Computed values

rock-salt InN (space group Fm-3m), initially in the B1 phase / PBE+D3 (remark: doubtful: it includes the strain energy of another functional's geometry) / energy relative to the zinc blende structure: 172.8 meV/atom